Calculated properties

| formula | space group | system | method | result |
|---|---|---|---|---|
| BaAg$_2$InSn(1 0 0) slab | Imm2, no. 44 | 9.4 Å slab | r²SCAN | density of states within about 0.2 eV of the Fermi level 0.318 states/eV per atom |
| RbAg3Te2 | C2/m | - | r²SCAN | bulk modulus 13 GPa |